wurtzite AlN (P63mc), Pt on Al's site, charge -2, spin 1/2, about C1 symmetry, nucleus: Al with 4 N at 1.82 to 1.90 Å, 3.02 Å from the atom with the most spin
functional: PBEsol on HSE06 geometries
quadrupole coupling eQVzz/h of ²⁷Al: -4.84 MHz
net spin on the atom (in its Voronoi cell): 0.012 electrons